{"formula": "WMoN2", "sg": "P-3m1", "case": "substitutional hafnium on the tungsten site (Hf_W), 1 in every 9 substituted", "xc": "DFT (r2SCAN)", "density of states within about 0.4 eV of the Fermi energy [states/eV per atom]": 0.410}
{"formula": "Cu6AlBi", "sg": "P-6m2", "xc": "vdW-DF-cx", "density of states within about 0.4 eV of the Fermi energy [states/eV per atom]": 0.306}
{"formula": "C49 TiSi2", "sg": "Cmcm", "case": "Ga substituting for Si (12-fold site), 25% Ga", "xc": "DFT (PBE)", "density of states within about 0.4 eV of the Fermi energy [states/eV per atom]": 0.343}
{"formula": "NiPt3GeSi3", "sg": "Pm", "xc": "optB88-vdW", "density of states within about 0.4 eV of the Fermi energy [states/eV per atom]": 0.286}
{"formula": "NaAg2", "sg": "P6/mmm", "case": "substitutional cadmium on the silver site (Cd_Ag), 1 in every 18 substituted", "xc": "DFT (r2SCAN)", "density of states within about 0.4 eV of the Fermi energy [states/eV per atom]": 0.261}
{"formula": "HgFeAl4S8", "sg": "F-43m", "case": "neutral S vacancy (next to 3 Al and 1 Hg), 28-atom cell", "xc": "DFT (PBEsol)", "density of states within about 0.4 eV of the Fermi energy [states/eV per atom]": 0.211, "spin polarisation near the Fermi level [%]": -98.32, "net μ_spin per cell [Bohr magnetons]": 8, "maximum atom-resolved spin moment [Bohr magnetons]": 3.263}
{"formula": "delta′-dititanium nitride", "case": "substitutional carbon on the nitrogen site (C_N), C doping level: 25%", "xc": "DFT (LDA)", "density of states within about 0.4 eV of the Fermi energy [states/eV per atom]": 0.496}
{"formula": "Ti2MoCN2", "sg": "P-6m2", "case": "substitutional oxygen on the nitrogen site (O_N), 1 in every 8 substituted", "xc": "DFT (LDA)", "density of states within about 0.4 eV of the Fermi energy [states/eV per atom]": 0.585}
{"formula": "Ir2PdNi3Si3", "sg": "Amm2", "xc": "r2SCAN+rVV10", "density of states within about 0.4 eV of the Fermi energy [states/eV per atom]": 0.447}
{"formula": "AgFeAs", "sg": "P4/nmm", "case": "substitutional manganese on the iron site (Mn_Fe), Mn doping level: 12.5%", "xc": "DFT (PBEsol)", "remark": "doubtful", "density of states within about 0.4 eV of the Fermi energy [states/eV per atom]": 0.561, "spin polarisation near the Fermi level [%]": -22.34, "net μ_spin per cell [Bohr magnetons]": 2.346, "maximum atom-resolved spin moment [Bohr magnetons]": 1.913}
{"formula": "Nb3S2O2", "sg": "Pm", "xc": "DFT (PBE)", "density of states within about 0.4 eV of the Fermi energy [states/eV per atom]": 0.413}
{"formula": "CoNi2Si6", "sg": "P-3m1", "xc": "DFT (PBEsol)", "density of states within about 0.4 eV of the Fermi energy [states/eV per atom]": 0.207}